First-principles data

Formula	Symmetry	System	Theory	Result
(110)-oriented CuLiO surface	I4/mmm, tetragonal	18.1 Å film	DFT-PBE	mean nearest-neighbour distance 1.896 Å; film thickness (nucleus to nucleus) 16.11 Å; smallest interatomic separation 1.847 Å
HfSTe	P3m1, trigonal	ultrathin sheet, 4 layers	PBE+D3(BJ)	mean nearest-neighbour distance 2.652 Å; vertical distance between the top and bottom atoms 21.97 Å; average spacing between adjacent layers 6.243 Å
LiAlO2	P41212	(001) surface, 6.3 Å film	DFT-PBE	mean nearest-neighbour distance 1.748 Å; film thickness (nucleus to nucleus) 4.931 Å; smallest interatomic separation 1.677 Å
(010)-oriented δ-rubidium lead triiodide surface	-	7.1 Å film	DFT-PBEsol	mean nearest-neighbour distance 3.134 Å; film thickness (nucleus to nucleus) 7.505 Å; smallest interatomic separation 2.884 Å
(100)-oriented ε-Cu3Sn surface	Pmmn, orthorhombic	8.5 Å film	DFT-PBEsol	mean nearest-neighbour distance 2.599 Å; film thickness (nucleus to nucleus) 6.784 Å; smallest interatomic separation 2.554 Å
(110)-oriented AuVZn2 surface	P4/mmm, tetragonal	3.9 Å film	DFT-PBEsol	mean nearest-neighbour distance 2.566 Å; film thickness (nucleus to nucleus) 2.540 Å; smallest interatomic separation 2.384 Å
MoPt2	-	slab cut parallel to the (001) plane, about 12 Å thick, with Ag for the outermost Pt	DFT-PBEsol	mean nearest-neighbour distance 2.712 Å; vertical distance between the top and bottom atoms 11.33 Å; separation between a replacement atom and the closest atom in the rest of the thin film 2.846 Å
Pt2SSe4TeTi	-	ultrathin sheet	DFT-r2SCAN	mean nearest-neighbour distance 2.489 Å; vertical distance between the top and bottom atoms 3.458 Å; lattice constant a 3.677 Å; lattice constant b 18.48 Å; mean separation ⟨d⟩ between sulfur and its 3 closest neighbors 2.401 Å; mean separation ⟨d⟩ between tellurium and its 3 closest neighbors 2.748 Å